First-principles data

Q: What does r2SCAN+rVV10 give for a free-standing (110) slab of monoclinic (P21/c) ZrO2 with 8 cation layers (H2O coverage of 4 per 39 Å² on each side) (remark: not checked against measurements; some molecules are loosely bound and turn easily; sensitive to the arrangement of H; the k-mesh can miss a band edge)?
A: The electron affinity (from the bulk band edge, mean of both faces) is 2.65 eV.

Task: estimate the one-shot HSE06 on r2SCAN+rVV10 orbitals and geometries result for a slab model of the tetragonal Hf0.5Zr0.5O2 (001) surface (P42/nmc, free-standing, 6 cation layers) ((hkl) in the 3.6 × 3.6 × 5.2 Å cell setting, Hf/Zr ordered in alternate planes, 1×2 in-plane supercell, no adsorbates) (remark: not checked against measurements; it may have no barrier to the lower form; only metastable; the k-mesh can miss a band edge).
Answer: electron affinity (from the bulk band edge, mean of both faces) 2.90 eV

Q: What does r2SCAN+rVV10 give for a free-standing cubic (P-43m) HfO2(111) slab with 3 cation layers (no adsorbates, symmetry imposed) (remark: not checked against measurements; keeps its phase only while its symmetry is held; the k-mesh can miss a band edge)?
A: The electron affinity (from the bulk band edge, face with the higher vacuum level) is 2.83 eV and the electron affinity (from the bulk band edge, face with the lower vacuum level) is 2.80 eV.

Task: estimate the one-shot HSE06 on r2SCAN+rVV10 orbitals and geometries result for a free-standing (100) film of 6 cation layers cut from brookite (Pbca) TiO2 (indexed on a 9.2 × 5.4 × 5.1 Å cell, with 3 H2O taken up on each face per 28 Å² cell) (remark: not checked against measurements; some molecules are loosely bound and turn easily; sensitive to the arrangement of H; one-shot gaps come out too wide in this compound; the k-mesh can miss a band edge).
Answer: electron affinity (mean of both faces) 3.38 eV and calculated band gap (counting any surface states) 4.23 eV

Q: What does r2SCAN+rVV10 give for a free-standing (111) film of 3 cation layers cut from cubic (fluorite, Fm-3m) CeO2 (bare) (remark: not checked against measurements; the k-mesh can miss a band edge)?
A: The electron affinity (from the bulk band edge, mean of both faces) is 4.48 eV.